DFT results

r²SCAN on r²SCAN+rVV10 geometries run on hexagonal 2H-MoS2 (P63/mmc) with S sites 2.08% occupied by Ge (7.7×10²⁰ dopants/cm³), bulk layered structure, periodically repeated neutral impurities, r2SCAN+rVV10 lattice of the pure host, spin-orbit coupling not included (remark: not checked against measurements; the valence band edge is ill-defined) finished: calculated mean energy of the impurity band in the gap (above the valence band edge) = 0.10 eV, calculated bottom of the impurity band in the gap (above the valence band edge) = 0.01 eV, calculated top of the impurity band in the gap (above the valence band edge) = 0.29 eV, filling of the impurity band in the gap = 0.0 %, share on Ge of the impurity band in the gap = 24 %, share on Ge's neighbors of the impurity band in the gap = 22 %
DFT-r2SCAN run on O-doped 4H-SiC (P6₃mc, 3.0×10²¹ cm⁻³, 6.25% of Si sites substituted), neutral dopant in a periodic supercell, quasi-cubic site with 4 C neighbors, undoped r2SCAN lattice parameters, C_s site symmetry, without SOC (remark: not checked against measurements; the structure may be peculiar to so small a cell; another form is close in energy, and other methods may prefer it; the valence band edge is ill-defined) finished: calculated mean energy of the impurity band in the gap (above the valence band edge) = 0.19 eV, calculated bottom of the impurity band in the gap (above the valence band edge) = -0.06 eV, calculated top of the impurity band in the gap (above the valence band edge) = 0.52 eV, filling of the impurity band in the gap = 100 %, share on O of the impurity band in the gap = 34 %, share on O's neighbors of the impurity band in the gap = 25 %
DFT-r2SCAN run on 4H-SiC (space group P6₃mc) with 1.56% of the Si atoms replaced by S (7.6×10²⁰ cm⁻³), ordered neutral dopants, h site next to 4 C, undoped-host r2SCAN lattice, site symmetry Cs, no SOC (remark: not checked against measurements; another form is close in energy, and other methods may prefer it) finished: calculated mean energy of the impurity band in the gap (above the valence band edge) = 1.15 eV, calculated bottom of the impurity band in the gap (above the valence band edge) = 1.03 eV, calculated top of the impurity band in the gap (above the valence band edge) = 1.23 eV, filling of the impurity band in the gap = 100 %, share on S of the impurity band in the gap = 23 %, share on S's neighbors of the impurity band in the gap = 39 %
TASK on r²SCAN geometries run on F-43m SiGe host with sulfur incorporated at 3.12% of the germanium lattice positions (7.3×10²⁰ cm⁻³), ordered alloy, neutral dopants in a periodic supercell, undoped r2SCAN lattice parameters, -43m site symmetry, without SOC (remark: not checked against measurements; another form is close in energy, and other methods may prefer it; its carriers are neither clearly free nor bound) finished: calculated mean energy of the impurity band in the gap (above the valence band edge) = 1.02 eV, calculated bottom of the impurity band in the gap (above the valence band edge) = 0.56 eV, calculated top of the impurity band in the gap (above the valence band edge) = 1.21 eV, filling of the impurity band in the gap = 94 %, share on S of the impurity band in the gap = 15 %, share on S's neighbors of the impurity band in the gap = 36 %